Simulation summary

With r2SCAN+rVV10, we obtain for the reaction Ru(EtCp)2 → C14H17Ru* + H* (by C-H scission; Ru(EtCp)2 = bis(ethylcyclopentadienyl)ruthenium) at a full inhibitor layer of (dimethylamino)dimethyl(3,3,3-trifluoropropyl)silane (bound by SiMe2(C2H4CF3)(NMe2) → SiC7H15NF3* + ½ H2; 1.9 per nm²), less one molecule per cell, on pristine Ru(0001) (1.57 nm² cell) (remark: an unconfirmed saddle) a Bader charge of the reacting Ru atom at the transition state of 0.12 e, a Bader charge of the reacting C atom at the transition state of -0.29 e and a Bader charge of the reacting H atom at the transition state of -0.03 e.